DFT results

## monoclinic PtBr2ClI in C2/m, #12
LDA results
remark: doubtful: it includes the strain energy of another functional's geometry
enthalpy of mixing ΔH_mix from the C2/m end members PtCl3I and PtBr3I: 5.66 meV/atom